Computed values

At the r2SCAN level, TiTaMoCo in F-43m shows a mean spins by Hirshfeld partitioning (Co) of 1.11 μB.
According to r2SCAN, SrTmNpO6 in P-31c (remark: 4f levels left out) has an energy of formation including the spin-orbit interaction of -3.261 eV per atom.
According to r2SCAN, HgBeS2 (mercury beryllium sulfide) in Pna21 has an effective mass of the hole polaron of 1.3 m₀.
According to HSE06, CrGeOS in P1 has a computed lowest direct bandgap of 1.74 eV.
At the r2SCAN level, Y2IrGeSi in C2/m shows an iridium electric field gradient (V_zz) of 13.4 ×10²¹ V/m², an asymmetry parameter of the electric field gradient at Ir of 0.34, a magnitude of C_Q(Ir) of 265 MHz and an Ir NQR frequency ν_NQR (highest line) of 135 MHz.
At the r²SCAN+rVV10 level, BaAu2SnSe3S in P1 shows an rms displacement of Sn along the a axis at 298 K of 0.126 Å, an rms vibrational amplitude of Sn in the b direction at 298 K of 0.124 Å, a 298 K rms displacement ⟨u_c²⟩^(1/2) of tin atoms of 0.126 Å, an rms displacement of Se along the a axis at 298 K of 0.136 Å, an rms vibrational amplitude of Se in the b direction at 298 K of 0.138 Å and a 298 K rms displacement ⟨u_c²⟩^(1/2) of selenium atoms of 0.129 Å.
At the r²SCAN+SOC level, intermetallic Y2CoRhAl in Imm2 shows an yttrium orbital moment m_orb for the [1 0 −0.01] spin direction of -0.003 Bohr magnetons, a cobalt orbital moment m_orb for the [1 0 −0.01] spin direction of 0.059 Bohr magnetons, a rhodium orbital moment m_orb for the [1 0 −0.01] spin direction of 0.005 Bohr magnetons and an orbital magnetic moment of yttrium with spins along the b axis of -0.001 Bohr magnetons.
According to r2SCAN, URuSb2 in P4/nmm has a CIE 1976 a* coordinate of 2.